According to r2SCAN+U, K₂MnV₂O₇ in C2/m has a density of 3.05 g/cm^3.
According to DFT (r2SCAN), BaAu₂F₈ in I422 has a density of 5.61 g/cm^3, a formation energy with respect to competing phases of 23 meV/atom and an energy of cohesion of 3.53 eV atom⁻¹.
At the r2SCAN+D4 level, CH5PO in P21/m shows a density of 1.41 g/cm^3 and a formation energy with respect to competing phases of 89 meV/atom.
At the DFT (PBE) level, CrPSe₂S in Fdd2 shows a density of 4.07 g/cm^3, a formation energy with respect to competing phases of 44 meV/atom and an energy of cohesion of 3.52 eV atom⁻¹.